Simulation summary

Rb<sub>5</sub>NaO<sub>2</sub>Se (P4/mmm, no. 123) by r2SCAN+rVV10 => formation energy -1.2 eV/atom
TiPdPt2 (P4/mmm) by r2SCAN => absorption of a small sphere in water (400 to 700 nm) 6.5 μm²/μm³, absorption of a small sphere in water (700 to 1350 nm) 2.0 μm²/μm³
Ta2NbMo8 (C2/m) by r2SCAN => bulk modulus 252 GPa
SrZn<sub>2</sub>AlGe (Imm2, no. 44) by r2SCAN => elastic constant (C11) 128 GPa, elastic constant (C12) 31.9 GPa, elastic constant (C13) 35.3 GPa, elastic constant (C22) 115 GPa, elastic constant (C23) 32.2 GPa, elastic constant (C33) 132 GPa
Mg<sub>3</sub>Cu<sub>8</sub>Ag (P3m1, no. 156) by r2SCAN => unscreened plasma energy of free electrons 6.36 eV, least unscreened plasma energy over polarisations 6.17 eV, lowest plasmon 10.06 eV, plasmonic quality −ε1/ε2 at 633 nm 1.8, sunlight absorbed by an opaque piece 18 %, daylight through a 10 nm film 36 %
MgNiCo<sub>5</sub>O<sub>12</sub> (P1, no. 1) by r2SCAN+U+rVV10 => electron mass within layers 8.7 m_e, electron density of states mass 9.4 m_e, effective density of conduction states at 300 K 7.2e+20 per cm³, distance to the next conduction band of its spin 0.09 eV, hole mass 6.2 m_e, hole mass within layers 4.3 m_e
NaInSnF<sub>6</sub> (P4<sub>2</sub>nm, no. 102) by r2SCAN => formation energy -2.7 eV/atom
BaMg<sub>2</sub>Au (Cmcm, no. 63) by r2SCAN => volume 28 Å³/atom
SrHgZnF6 (P-31c) by r2SCAN shifted to the HSE06 gap => refractive index at 589 nm (across c) 1.55, refractive index at 589 nm (along c) 1.51
La<sub>6</sub>Sb<sub>2</sub>As<sub>3</sub>Se (C2/m, no. 12) by r2SCAN+rVV10 => permittivity at 633 nm (ε1) 8.3, permittivity at 633 nm (ε2) 7.5
Na4PrEr3S8 (R-3m) by r2SCAN => nearest neighbours (Er–S) 2.73 Å, nearest neighbours (Pr–S) 2.83 Å, nearest neighbours (Na–S) 2.85 Å
Co<sub>5</sub>Ni<sub>7</sub> (Cmmm, no. 65) by r2SCAN => calculated band gap 0.0 eV
CaCd<sub>2</sub>Sb<sub>2</sub> (P-3m1, no. 164) by r2SCAN+rVV10 shifted to the HSE06 gap => refractive index at 589 nm (across c) 4.43, refractive index at 589 nm (along c) 4.54
CaRh<sub>4</sub>In<sub>6</sub> (I-42m, no. 121) by r2SCAN => electrons per atom (filled shells, Rh 4d) 8.5, band centre from the Fermi level (filled shells, Rh 4d) -2.04 eV, electrons per atom (filled shells, In 5s) 1.2, band centre from the Fermi level (filled shells, In 5s) -5.32 eV, electrons per atom (filled shells, In 5p) 1.9, band centre from the Fermi level (filled shells, In 5p) -2.83 eV
AgBi<sub>2</sub>Se<sub>3</sub>F (P2<sub>1</sub>/m, no. 11) by r2SCAN => electron density of states mass 0.47 m_e, effective density of conduction states at 300 K 8e+18 per cm³, distance to the next conduction band 0.10 eV, hole mass 0.61 m_e, hole density of states mass 1.1 m_e, effective density of valence states at 300 K 3e+19 per cm³
ScNbZn6 (P4/mmm) by r2SCAN => interband ε2 (0.5 eV) 80, interband ε2 (0.75 eV) 57, interband ε2 (1 eV) 32, interband ε2 (1.25 eV) 29, interband ε2 (1.5 eV) 25, interband ε2 (2 eV) 13